Q: What does hybrid DFT (HSE06) give for GaB3As3Bi (space group P3m1)?
A: The elastic Debye temperature is 456.4 K.